DFT results

wurtzite aluminum nitride, germanium–oxygen defect pair (Ge_{Al}–O_{N}), charge -1, spin 1/2, about C1 symmetry, nucleus: N with 3 Al at 1.82 to 1.84 Å, 2.33 Å from the atom with the most spin / HSE06 (remark: this charge is never the stable one) / isotropic hyperfine parameter A_iso of ¹⁴N: 60.5 MHz / ¹⁴N anisotropic hyperfine constant b (A∥ = a + 2b): 5.67 MHz / ¹⁴N NQCC: 0.69 MHz / η: 0.60 / Voronoi spin population of the atom: 0.131 electrons / s contribution to the site's PAW-sphere spin magnetisation: 0.020 electrons
wurtzite gallium(III) nitride (P63mc), beryllium–magnesium defect pair (Be_{Ga}–Mg_{Ga}), charge -1, spin 1/2, about C1 symmetry, nucleus: N with 1 Be at 1.83 Å, 2 Ga at 1.96 to 1.97 Å and 1 Mg at 2.21 Å, with the most spin / DD-PBE0 on HSE06 geometries / isotropic hyperfine parameter A_iso of ¹⁴N: 19.6 MHz / ¹⁴N anisotropic hyperfine constant b (A∥ = a + 2b): 30.2 MHz / ¹⁴N NQCC: 3.93 MHz / Voronoi spin population of the atom: 0.642 electrons
sinoite (disilicon dinitride oxide), scandium incorporated on the silicon sublattice (Sc_{Si}), charge +1, spin 1, about C1 symmetry, nucleus: N with 2 Si at 1.75 to 1.76 Å and 1 Sc at 2.17 Å, with the most spin / r2SCAN on HSE06 geometries (remark: in a test radical the isotropic part was over 25% off the all-electron value) / isotropic hyperfine parameter A_iso of ¹⁴N: 21.9 MHz / ¹⁴N anisotropic hyperfine constant b (A∥ = a + 2b): 16.8 MHz